First-principles data

Task: estimate the DFT-PBEsol result for BiSbTe2Se2 in Cm (superlattice with 1/1 periodicity).
Answer: avg. distance from Bi to its 6 NNs 3.051 angstrom and avg. distance from Sb to its 6 NNs 3.001 angstrom

Task: estimate the hybrid DFT (HSE06) result for Sr2Li2BiSbTe6 in Pm (superlattice with 1/1 periodicity).
Answer: avg. distance from Bi to its 6 NNs 3.134 angstrom and avg. distance from Sb to its 6 NNs 3.081 angstrom